a-InGaZnO4 model prepared by cooling at 270 K/ps, In atom (neighbours O at 2.10, 2.10, 2.13 and 2.14 Å; H at 2.06 Å; nearest metal Zn at 3.05 Å; 2.06 Å from the defect) at interstitial H (charge 0; as H on metal; nearest metals Zn at 1.8 Å, In at 2.1 Å, In at 2.7 Å, Ga at 3.2 Å and In at 3.5 Å)
functional: HSE06 on r²SCAN geometries
remark: a learned potential made the glass; the structure isn't a minimum in HSE06; this method's Ga and In couplings were 30 to 70% too small in two measured radicals; the isotropic part lacks core polarization; this form is never the stable one in HSE06
isotropic ¹¹⁵In hyperfine coupling: -384 MHz
principal ¹¹⁵In hyperfine value (smallest in size): -344 MHz
principal ¹¹⁵In hyperfine value (middle in size): -402 MHz
principal ¹¹⁵In hyperfine value (largest in size): -406 MHz